First-principles data

## amorphous SiO2 surface with a Si-CH3 density of 4.1 nm⁻², reaction Hf(MeCp)2Me(OMe) → Hf(MeCp)2(OMe)* + Me* (opening one of the surface's Si-O bonds; Hf(MeCp)2Me(OMe) = methoxo(methyl)bis(methylcyclopentadienyl)hafnium), simulation cell cross-section 1.45 nm²
r2SCAN+rVV10 results
remark: one patch of a glass that a learned potential made; the slab may have a lower form
dTS(Hf–O) of the bond formed in the reaction: 2.40 Å
dTS(C–Si) of the bond formed in the reaction: 2.24 Å
dTS(Hf–C) of the bond cleaved in the reaction: 2.53 Å
dTS(O–Si) of the bond cleaved in the reaction: 1.69 Å
lower bound on the imaginary frequency of the transition state: 138 cm⁻¹
ZPE correction to ETS (reference: separated reactants): 0.07 eV

## bare W(110), reaction Hf(OtBu)4 → Hf(OtBu)3* + OtBu* (Hf(OtBu)4 = tetrakis(tert-butoxo)hafnium), 1.48 nm² cell
r2SCAN+rVV10 results
remark: crowded by its periodic images
dTS(Hf–O) of the bond cleaved in the reaction: 3.37 Å
lower bound on the imaginary frequency of the transition state: 122 cm⁻¹

## TiO2 (anatase, clean (101) surface), reaction HfCl4 → HfCl3* + Cl* (dissociative adsorption), periodic surface cell, 1.16 nm²
r2SCAN+rVV10 results
d(Hf–O) at the TS (bond formed): 1.93 Å
d(Cl–Ti) at the TS (bond formed): 2.31 Å
d(Hf–Cl) at the TS (bond cleaved): 3.36 Å
lower bound on the imaginary frequency of the transition state: 76 cm⁻¹

## Co native oxide surface model: wurtzite CoO(0001), 5.7 OH/nm², all bridging, reaction HfCp(OMe)3 → Hf(C5H5)(OMe)2* + OMe* (HfCp(OMe)3 = (cyclopentadienyl)trimethoxohafnium), simulation cell cross-section 1.40 nm²
r2SCAN+rVV10 results
remark: other bonds change too; the saddle may be that of another motion
dTS(Hf–O) of the bond formed in the reaction: 1.88 Å
dTS(O–Co) of the bond formed in the reaction: 1.87 Å
dTS(Hf–O) of the bond cleaved in the reaction: 4.34 Å
lower bound on the imaginary frequency of the transition state: 56 cm⁻¹

## bare hexagonal La2O3(0001), reaction Hf(NMe2)4 → Hf(NMe2)3* + NMe2* (dissociative adsorption), periodic surface cell, 1.20 nm²
r2SCAN+rVV10 results
remark: the saddle may be that of another motion
d(Hf–O) at the TS (bond formed): 1.96 Å
d(N–La) at the TS (bond formed): 2.46 Å
d(Hf–N) at the TS (bond cleaved): 3.59 Å
lower bound on the imaginary frequency of the transition state: 50 cm⁻¹

## hydroxylated m-HfO2(-111) (2.3 terminal OH/nm², 2.3 bridging OH/nm²), reaction HfCl4 → HfCl3* + Cl*, simulation cell cross-section 1.31 nm²
r2SCAN+rVV10 results
remark: other bonds change too
dTS(Hf–O) of the bond formed in the reaction: 2.15 Å
dTS(Cl–Hf) of the bond formed in the reaction: 2.45 Å
dTS(Hf–Cl) of the bond cleaved in the reaction: 3.57 Å
lower bound on the imaginary frequency of the transition state: 99 cm⁻¹

## bare (100) face of TiN, reaction HfCp(OMe)3 → Hf(C5H5)(OMe)2* + OMe* (HfCp(OMe)3 = (cyclopentadienyl)trimethoxohafnium), simulation cell cross-section 1.16 nm²
r2SCAN+rVV10 results
remark: crowded by its periodic images
dTS(Hf–O) of the bond cleaved in the reaction: 3.32 Å
lower bound on the imaginary frequency of the transition state: 138 cm⁻¹
ZPE correction to ETS (reference: separated reactants): 0.03 eV

## clean (0001) facet of Ru, reaction Hf(OtBu)4 → Hf(OtBu)3* + OtBu* (Hf(OtBu)4 = tetrakis(tert-butoxo)hafnium), simulation cell cross-section 1.57 nm²
r2SCAN+rVV10 results
remark: crowded by its periodic images; the saddle may be that of another motion
dTS(Hf–O) of the bond cleaved in the reaction: 3.35 Å
lower bound on the imaginary frequency of the transition state: 76 cm⁻¹

## amorphous Al2O3 with 7.2 OH/nm², reaction HfCp2Me2 → Hf(C5H5)2Me* + Me* (HfCp2Me2 = bis(cyclopentadienyl)dimethylhafnium), simulation cell cross-section 1.11 nm²
r2SCAN+rVV10 results
remark: one patch of a glass that a learned potential made; other bonds change too; the slab has a lower form
dTS(Hf–O) of the bond formed in the reaction: 2.32 Å
dTS(C–Al) of the bond formed in the reaction: 2.20 Å
dTS(Hf–C) of the bond cleaved in the reaction: 2.54 Å
lower bound on the imaginary frequency of the transition state: 532 cm⁻¹

## a-WO3 surface (4.1 OH nm⁻²) representing the native oxide of tungsten, reaction Hf(MeCp)2Me(OMe) → Hf(MeCp)2(OMe)* + Me* (Hf(MeCp)2Me(OMe) = methoxo(methyl)bis(methylcyclopentadienyl)hafnium), simulation cell cross-section 1.46 nm²
r2SCAN+rVV10 results
remark: one patch of a glass that a learned potential made
dTS(Hf–O) of the bond formed in the reaction: 2.29 Å
dTS(C–W) of the bond formed in the reaction: 2.83 Å
dTS(Hf–C) of the bond cleaved in the reaction: 2.43 Å
lower bound on the imaginary frequency of the transition state: 71 cm⁻¹

## Cu2O(100) with a bridging OH density of 5.6 nm⁻², as a model of the native oxide on Cu, reaction HfI4 → HfI3* + I* (with one of the surface's OH pulled off it and onto the Hf in the product's settled form), simulation cell cross-section 1.43 nm²
r2SCAN+rVV10 results
remark: the saddle covers only part of the step
dTS(Hf–O) of the bond formed in the reaction: 2.03 Å
dTS(I–Cu) of the bond formed in the reaction: 2.86 Å
dTS(Hf–I) of the bond cleaved in the reaction: 2.91 Å
lower bound on the imaginary frequency of the transition state: 32 cm⁻¹
ZPE correction to ETS (reference: separated reactants): -0.01 eV

## m-ZrO2(-111) (clean), reaction HfCl4 → HfCl3* + Cl* (dissociative adsorption), periodic surface cell, 1.33 nm²
r2SCAN+rVV10 results
d(Hf–O) at the TS (bond formed): 1.94 Å
d(Cl–Zr) at the TS (bond formed): 3.07 Å
d(Hf–Cl) at the TS (bond cleaved): 2.61 Å
lower bound on the imaginary frequency of the transition state: 71 cm⁻¹